DFT results

germanium selenide in R-3m
functional: r2SCAN+D4
density: 5.24 g/cm³
energy above competing phases: -8 meV/atom
measured: GeSe (orthorhombic, Pnma): density 5.52 g/cm³

gadolinia in R-3c
functional: r2SCAN
shear modulus: 58 GPa
Young's modulus: 154 GPa
measured: Gd2O3 (monoclinic, C2/m): shear modulus 58 GPa (polycrystal, 293 K, zero porosity, read from graph); Gd2O3 (phase not stated): Young's modulus 124 GPa (ceramic, containing about 2% Tb, sintered at 1500 C)

Ir6BeGa4Al in P4mm
functional: LDA
shear modulus: 110 GPa
Young's modulus: 290 GPa

Y3InAs2Te2 in P3m1
functional: r2SCAN
density: 5.66 g/cm³
energy above competing phases: 36 meV/atom
cohesive energy: 4.59 eV/atom
states at Fermi level: 0.09 per eV per atom

ordered Ga0.5Al0.5N in Pmc2_1
functional: HSE06
calculated band gap: 4.42 eV

LiCu3SiTe4 in P-43m
functional: PBEsol
energy of formation: -0.11 eV/atom

Na3Al2H6F3 in P6_3/m
functional: r2SCAN+rVV10
volume: 16.7 Å³/atom

ThCu2P2 in P-3m1
functional: r2SCAN+rVV10
bulk modulus: 121 GPa